DFT results

crystal	case	theory	remark	result
a-InGaZnO4 obtained at a quenching rate of 3 K ps⁻¹	O atom (bonded to 1 In, 2 Ga and 1 Zn; 2.70 Å from the defect) at an O vacancy holding one H (charge +1; as H on metal; the missing O was bonded to 3 In; nearest metals In at 1.9 Å, In at 2.2 Å, In at 2.3 Å, Ga at 2.9 Å and Ga at 3.5 Å)	DFT (r2SCAN)	not checked against measurements; a learned potential made the glass; without the cell's charged background, about 0.2 eV higher per unit of positive charge; with the core hole its sign may differ	initial-state O 1s binding-energy shift (relative to its element's mean in the defect-free film) -0.21 eV; initial-state O 1s binding-energy shift (relative to the same atom without the defect) 0.14 eV
interstitial H near the interface of SiO2 on Si0.75Ge0.25(110) strained to Si	0.1 Å into the Si0.75Ge0.25 from interface 2, bonded to 1 O at charge +1, bonded to 1 Si at charge -1	DFT (r2SCAN)	one site in one model; a metastable level in HSE06; the same calculation in HSE06 missed its lab check	transition level above valence band of Si0.75Ge0.25 (0/-1) 0.07 eV
Cp adsorbed on Si-terminated hexagonal MoSi2(10-11)	-	rev-vdW-DF2	this method missed its lab check	formation energy (against CH4(g) and H2(g)) 5.37 eV
polar orthorhombic (Pca21) ZrO2 with Te on 6.25% of the cation sites	stress-free, one quasi-random Zr30Te2O64 cell, single domain, axis 1 the long one and 3 along the polarization as counted from fluorite	r²SCAN+rVV10	not checked against measurements	elastic constant C11 358 GPa; elastic constant C22 364 GPa; elastic constant C33 355 GPa; elastic constant C23 122 GPa; elastic constant C13 110 GPa; elastic constant C12 144 GPa
pristine RuAl (110) facet	C atom (in C10H9Ru; bonded to H and 2 C, and to Ru of the surface) of reacted RuCp2 (split into C10H9Ru (on Al and Ru) and H (on Ru)), coverage 1.00 per nm²	r²SCAN+rVV10	other products may be lower	bond length C-H 1.09 Å; bond length C-C 1.47 Å; bond length C-Ru (to the surface) 2.13 Å; height above the adsorbate-free surface's top heavy atom 2.2 Å
face-centered cubic Rh	Ta-vacancy complex (V_Rh–Ta_Rh), in the lowest form on its migration path	DFT (r2SCAN)	a rival form or path lies close; the same calculation in PBEsol missed its lab check	lowest principal value of the elastic dipole (positive if it expands the crystal) -4.3 eV; middle principal value of the elastic dipole (positive if it expands the crystal) -2.2 eV; highest principal value of the elastic dipole (positive if it expands the crystal) -1.9 eV
(101) surface of α-cristobalite SiO2 with a single-silanol density of 4.9 nm⁻²	Cl atom (in Cl4Ta; bonded to Ta; accepting an H bond from O; one of 3 alike) of the adsorbed product of the step O-H* + TaCl5 → O-TaCl4* + HCl, coverage 0.61 per nm²	r²SCAN ΔSCF on r²SCAN+rVV10 geometries	its lab check passed, but had no case like this; the product may have lower forms	core-level Cl 2p3/2 binding energy (from the vacuum level of the adsorbate-free surface, calibrated to one measured line) 204.76 eV
freestanding (111)-oriented ZrO2 thin film 3 cation layers thick, cut from the ferroelectric orthorhombic Pca2_1 phase	polar axis c, bare	PBEsol on r²SCAN+rVV10 geometries	not checked against measurements; includes the effect of the field from its faces' net charge	excess energy per surface area (mean of both faces, relative to the crystal) 1.232 J/m²; energy relative to the bulk monoclinic (P21/c) phase 638.9 meV per cation